First-principles data

When Y4C3 in I-43d, #220 (at 4.5 gigapascals) is calculated with mTASK, the computed band gap is 1.0 eV.

We ran DFT (LDA) on Cu8Ag in P-31m, #162 (remark: doubtful) and found that its density of states within about 0.2 eV of the Fermi level is 0.264 states/eV per atom.

We ran TM on FeScSb in P6_3mc, #186 and found that its density of states within about 0.2 eV of the Fermi level is 0.695 states/eV per atom, its spin polarisation near the Fermi level is -64.19 % and its largest spin moment on one atom is 1.993 μB.

We ran DFT-PBEsol on VHfBaSrO6 in F-43m, #216 (collinear AFM, moments changing sign from one (001) plane to the next) and found that its volume is 13 Å³/atom.